Calculated properties

orthorhombic Pt5Ni2Mo (Pbam) was studied in DFT-r2SCAN, where its DOS at E_F with SOC equals 0.92 per eV per atom.
Within DFT-HSE06, monoclinic AgTl2Rb3Cl6 (C2/m) is found to have a calculated smallest direct band-gap energy E_g,dir of 4.53 eV, a calculated E_gap with SO coupling of 4.33 eV and a calculated direct gap E_g,dir with spin-orbit coupling included of 4.36 eV.
tetragonal AlRhSrSi2 (I-4m2) was studied in DFT-r2SCAN, where its interband imaginary permittivity ε″ at 0.5 eV equals 27, its interband imaginary permittivity ε″ at 0.75 eV equals 23, its interband imaginary permittivity ε″ at 1 eV equals 23, its interband imaginary permittivity ε″ at 1.25 eV equals 20, its interband imaginary permittivity ε″ at 1.5 eV equals 15 and its interband imaginary permittivity ε″ at 2 eV equals 18.
Within DFT-r2SCAN, orthorhombic Ir3Mg (Cmmm) is found to have a lightness (L*) of 88, a colour parameter a* of 0.00, a CIELAB b* of 3 and a chroma C* of 3.
tetragonal NbSiP (P4/nmm) was studied in DFT-r2SCAN, where its first-neighbor distance r(Si–Si) equals 2.42 angstrom and its Nb–P nearest-neighbor distance equals 2.62 angstrom.
Within DFT-r2SCAN, cubic InCu4Yb (F-43m) is found to have a first-neighbor distance r(Cu–Cu) of 2.52 angstrom, a Cu–In nearest-neighbor distance of 2.97 angstrom and an Yb–Cu nearest-neighbor distance of 2.97 angstrom.
Within DFT-r2SCAN, BaCO3 (C2/m) is found to have a mean atoms-in-molecules (AIM) basin volume for Ba of 24.9 Å^3, a mean atoms-in-molecules (AIM) basin volume for C of 3.5 Å^3 and a mean atoms-in-molecules (AIM) basin volume for O of 16.3 Å^3.
Within r2SCAN+U, monoclinic FeCuLa2O6 (P21/c) is found to have a bulk modulus of 165 GPa.